First-principles data

Heusler InCu2Ho, manganese-on-copper substitution (Mn(Cu)), 1 in 16
functional: PET-OMat-S (machine-learned potential)
substitution energy: 0.95 eV